Calculated properties

When the As-S pair (As<sub>Si</sub>–S<sub>C</sub>) in 4H-SiC (4H polytype, charge +1, on the Si site with 4 C at 1.89 to 1.90 Å and the C site with 4 Si at 1.88 to 1.90 Å, atom: S with 3 Si at 2.14 Å and 1 As at 2.67 Å, part of the defect) is calculated with PBEsol ΔSCF on r2SCAN geometries (remark: such values missed their lab check, which had only other elements), the ΔE<sub>B</sub>(S 2p) relative to S_C (q = +2) is -1.15 eV.